Computed values

Ni$_4$Si$_3$Ge [No. 6], -2.4% biaxial strain in the (010) plane / DFT (PBE) / electronic density of states near the Fermi level (within about 0.2 eV): 0.267 states/eV per atom / mean in-plane stress σ$_∥$ (positive = tensile): -3.812 GPa
Co2PBr [P-6m2] / DFT (PBE) (remark: doubtful) / electronic density of states near the Fermi level (within about 0.2 eV): 0.499 states/eV per atom
PdCoF$_4$ [No. 65] / DFT (PBE) (remark: doubtful: the run may have ended in a false, metastable or unconverged electronic or spin state) / electronic density of states near the Fermi level (within about 0.2 eV): 0.510 states/eV per atom / electron spin polarization in an energy window around E$_F$: -12.86 % / highest spin magnetic moment among all atomic sites: 2.517 μB
Ti$_2$ZrHfN$_4$ [No. 65], +4.5% biaxial strain in the (001) plane / DFT (PBE) / electronic density of states near the Fermi level (within about 0.2 eV): 0.478 states/eV per atom / elastic strain energy: 65.97 meV/atom / mean in-plane stress σ$_∥$ (positive = tensile): 20.23 GPa
Bi$_2$Ag$_2$Au [No. 64], +2.4% biaxial strain in the (100) plane, other dimensions held / DFT (r2SCAN) (remark: doubtful) / electronic density of states near the Fermi level (within about 0.2 eV): 0.412 states/eV per atom
Li3Ag3Sn2 [R3m] / DFT (r2SCAN) / electronic density of states near the Fermi level (within about 0.2 eV): 0.243 states/eV per atom
B2 ruthenium monoaluminide, at 2.5 GPa / RPBE / electronic density of states near the Fermi level (within about 0.2 eV): 0.813 states/eV per atom / mean Fermi velocity ⟨v$_F$⟩: 5.434 10⁵ m/s
Pt$_3$Co$_3$Fe$_2$ [No. 99] / RPBE / electronic density of states near the Fermi level (within about 0.2 eV): 0.766 states/eV per atom / electron spin polarization in an energy window around E$_F$: -46.16 % / highest spin magnetic moment among all atomic sites: 2.947 μB
RuVSi [No. 157], on the lattice of WRuSi / DFT (PBEsol) (remark: doubtful: the average over energy may be far from the value at the Fermi level itself, and can even change the other way) / electronic density of states near the Fermi level (within about 0.2 eV): 0.979 states/eV per atom
D022 vanadium trialuminide [No. 139] / DFT (PBE) (remark: doubtful) / electronic density of states near the Fermi level (within about 0.2 eV): 0.190 states/eV per atom
InAl3C3 [P-6m2], -1.5% uniaxial strain along [1-100] / DFT (PBEsol) / electronic density of states near the Fermi level (within about 0.2 eV): 0.277 states/eV per atom / elastic strain energy: 1.301 meV/atom / σ$_{uniaxial}$ (tensile > 0): -1.878 GPa
TiHf$_3$N$_4$ [No. 221], +2.4% uniaxial strain along [111], other dimensions held / WC / electronic density of states near the Fermi level (within about 0.2 eV): 0.370 states/eV per atom